[r2SCAN+rVV10] initially bare NiSi(010) surface (Pnma, shortest axis b) at an adsorbed I coverage of 10.6 nm⁻², A = 1.13 nm² per surface cell (remark: a rebuilt layer, which a real surface needn't reach; from a provisional projection; the starting surface has a lower form): mean I-Si ICOHP for added I bonded to 1 Si = -5.11 eV, mean ICOBI per I–Si bond, added I with 1 Si neighbours = 0.91